Simulation summary

At the PET-OMAD-S (machine-learned potential) level, Cd1 S3 Zn2 (P3m1) (biaxially strained by +1.6% in the (112̄0) plane) shows an E_strain of 4.166 meV atom⁻¹ and an average in-plane stress (tensile positive) of 1.964 GPa.
At the HSE03 level, Ga1 La1 (P2₁/m) shows an average DOS within approximately ±0.4 eV of the Fermi level of 0.835 states/eV per atom.
According to MACE-MPA-0 (machine-learned potential), Sc3C2 (P-3m1) (remark: without LO-TO splitting) has a highest-frequency Γ mode without LO–TO splitting of 533 cm⁻¹.
According to DFT-LDA, Rb2Cd2F4BrCl (I4mm) (at 2 GPa) has an atomic volume of 20 A^3/atom.
According to AM05, Cd1 S3 Se1 Zn3 (R3m) has a CBM effective mass of 0.14 mₑ.
According to HSE06 hybrid DFT, Au6MgAl (Fm-3m) has an average DOS within approximately ±0.2 eV of the Fermi level of 0.256 states/eV per atom.
At the MACE-MPA-0 (machine-learned potential) level, Au2 Ti1 Zn1 (P4/mmm) shows a K0 of 121 GPa.
At the DFT (PBEsol) level, Au1 In2 Sc3 (P4/mmm) (remark: without LO-TO splitting) shows a highest-frequency Γ mode without LO–TO splitting of 221 cm⁻¹.
According to r2SCAN meta-GGA, Mo1 O8 Si1 Y2 (I4̄) (biaxially strained by -1.2% in the (001) plane) has an E_strain of 3.635 meV atom⁻¹ and an average in-plane stress (tensile positive) of -4.247 GPa.
According to DFT (PBEsol), GaAl2N3 (P63mc) (at 8 GPa) has a lowest zone-center optical phonon frequency (negative if imaginary) of 86.25 cm⁻¹, a direction-averaged lattice contribution to the thermal conductivity at 300 K of 170.6 W/m·K, a κL (⊥ c, 300 K) of 207.0 W/m·K, a c-axis κ_lat at 300 K of 97.70 W/m·K and an average κL at 300 K (isotopically pure) of 179.8 W/m·K.
At the DFT (PBEsol) level, Rh1 Ti2 (I4/mmm) (biaxially strained by -1.2% in the (001) plane) shows a ⟨vF⟩ of 4.320 10⁵ m/s, an E_strain of 4.058 meV atom⁻¹ and an average in-plane stress (tensile positive) of -3.667 GPa.
At the PET-OMAD-S+D3(BJ) (machine-learned potential) level, Cl4 Li1 Sc1 (P2/m) shows a K0 of 22 GPa.
At the PET-OMat-S (machine-learned potential) level, Al3 Rh1 Sn2 Ti3 (P6̄2m) shows a K0 of 102 GPa.
At the DFT (PBEsol) level, Mg2 Pb1 S2 Se2 Sn1 (Cm) (uniaxial strain ∥ [001]: +2%, transverse dimensions constant) shows a calculated Eg^dir of 1.115 eV.
According to PBEsol on HSE06 bands+SOC, In1 N2 Sc1 (P4/nmm) (biaxially strained by -1.5% in the (001) plane) has a μe at 300 K (⊥ strained plane) of 0.001 cm²/(V s) and a hole mobility μ⊥ at 300 K (perpendicular to the strain plane) of 0.176 cm²/(V s).
According to r2SCAN meta-GGA, Sc2SiTe (R3m) has an atomic volume of 23 A^3/atom.